Computed values

According to PBE0-D3(BJ)//ωB97X-D3(BJ), the gas-phase dissociative ionization e⁻ + SbH(NEtMe)2 → Sb(NEtMe)2 + H⁺ + 2 e⁻ (remark: not checked against measurements) has a reaction threshold energy from thermochemistry at 0 K of 16.23 eV.